## NbHf₂Te₆ (space group P3̄1m, trigonal)
LDA results
remark: doubtful: it includes the strain energy of another functional's geometry
alloy formation enthalpy from the P3̄m1 parent compounds HfTe₂ and NbTe₂: 20.67 meV/atom